Computed values

* monoclinic ordered Hf0.5Zr0.5O2 (space group Pc, No. 7), gallium–lanthanum complex (Ga_{Hf}–La_{Zr}), ordered arrangement of the alloy atoms: r²SCAN (remark: the host may rearrange around Ga_Hf–La_Zr(0)) trap level E_t − E_v (0/2−) 0.68 eV
* tetragonal AsOSbSr4 (space group I4mm, No. 107), substitutional nickel on the strontium site (Ni_{Sr}), 4b position, fractional coordinates 0, 0.5, 0.16: HSE06 trap level E_t − E_v (0/1−) 0.37 eV, trap depth E_c − E_t (0/1−) 1.37 eV